First-principles data

* 6-atom Mg nucleus on an Ag(111) substrate, lowest heaped or upright form: r2SCAN+rVV10 shortest Mg-Mg distance within the cluster 2.93 Å, shortest distance to a surface Ag atom 2.65 Å, net Hirshfeld spin moment on the cluster 0.0 μB, adhesion energy against the free cluster frozen in this shape (positive if bound) 8.00 eV
* 6-atom Mg cluster on the bare (001) surface of tetragonal, β-Mo2N-type W2N, lowest flat-lying form: GGA-PBEsol (remark: the surface is metastable, as it has a lower form) shortest Mg-Mg distance within the cluster 3.01 Å, shortest distance to a surface N atom 2.11 Å, net Bader charge on the cluster 6.66 e, net Hirshfeld spin moment on the cluster 0.0 μB, adhesion energy against the free cluster frozen in this shape (positive if bound) 12.68 eV
* clean ZrN(100) surface with an adsorbed Mg_4 cluster, lowest flat-lying form: r2SCAN+rVV10 shortest Mg-Mg distance within the cluster 3.09 Å, shortest distance to a surface N atom 2.20 Å, net Hirshfeld spin moment on the cluster 0.4 μB, adhesion energy against the free cluster frozen in this shape (positive if bound) 6.42 eV
* a 4-atom Mg cluster on hydroxylated α-Al2O3(0001), with 15.3 bridging OH per nm², lowest heaped or upright form: r2SCAN+rVV10 (remark: may include a change of the surface itself) shortest Mg-Mg distance within the cluster 2.88 Å, shortest distance to a surface O atom 2.08 Å, net Bader charge on the cluster 0.34 e, net Hirshfeld spin moment on the cluster 0.0 μB, adhesion energy against the free cluster frozen in this shape (positive if bound) 2.06 eV